Computed values

Task: estimate the r2SCAN+rVV10 result for Rb2NaEuBr6 [Fm-3m, no. 225].
Answer: electron density-of-states effective mass 4.5 mₑ, effective conduction band density of states (300 K) 2.4e+20 cm^-3, energy separation to the next conduction band of the same spin 4.16 eV, effective hole mass 2.5 mₑ, density-of-states mass md* for holes 6.1 mₑ and valence band effective density of states Nv at room temperature 3.8e+20 cm^-3

Task: estimate the r²SCAN result for KTa3O6(TeO3)2 [Pbcm].
Answer: electron density-of-states effective mass 3.8 mₑ, effective conduction band density of states (300 K) 1.9e+20 cm^-3, energy difference between the first and second conduction bands 0.00 eV, effective hole mass 5.9 mₑ, density-of-states mass md* for holes 6.9 mₑ and valence band effective density of states Nv at room temperature 4.5e+20 cm^-3

Q: What does r2SCAN+rVV10 give for Na3BaEu2BiSb2 [Amm2, no. 38]?
A: The electron density-of-states effective mass is 0.50 mₑ, the effective conduction band density of states (300 K) is 9e+18 cm^-3, the energy separation to the next conduction band of the same spin is 0.33 eV, the effective hole mass is 39 mₑ, the density-of-states mass md* for holes is 15 mₑ and the valence band effective density of states Nv at room temperature is 1.4e+21 cm^-3.

Q: What does r²SCAN give for BiTa7O19 [P-6c2]?
A: The electron density-of-states effective mass is 7.7 mₑ, the effective conduction band density of states (300 K) is 5.4e+20 cm^-3, the energy difference between the first and second conduction bands is 0.00 eV, the effective hole mass is 3.2 mₑ, the density-of-states mass md* for holes is 6.2 mₑ and the valence band effective density of states Nv at room temperature is 3.8e+20 cm^-3.